Ni4GeSi (space group Pmn21); BLYP; density of states within about 0.4 eV of the Fermi level 0.430 states/eV per atom
Ga6PAs2Sb3 (space group P1), neutral Ga vacancy (site 2 of 6), 24-atom cell; HSE06 hybrid DFT; theoretical gap between filled and empty levels 0.000 eV
Sr3IrO6 (space group R-3, #148), point defect N_O (site 1 of 2), substitution level 1/24; HSE06 hybrid DFT (remark: not the ground state); lattice constant a 9.813 Å; lattice constant c 11.43 Å; mean distance from the doped site to its nearest neighbour 1.682 Å; change in volume per atom 0.403 %
Au8Ag (space group I4/mmm); EAM (force field); bulk modulus 160 GPa
HfSiC2 (space group P3m1, #156); B3LYP; theoretical widest gap near the Fermi level 1.980 eV; theoretical gap between filled and empty levels 1.980 eV
ZrTaC2 (space group Pmmn, #59); r2SCAN meta-GGA; volume 12 Å³/atom
Cs2CO3 (cesium carbonate) (space group P2_1/c, #14), point defect N_O (site 1 of 3), substitution level 1/12; DD-r²SCANH; theoretical gap between filled and empty levels 6.101 eV; net spin moment of the cell 1 μB; largest spin moment on one atom 0.631 μB
Rb3CrF6 (space group Fm-3m, #225); r2SCAN meta-GGA; net magnetic moment 0.3 μB/atom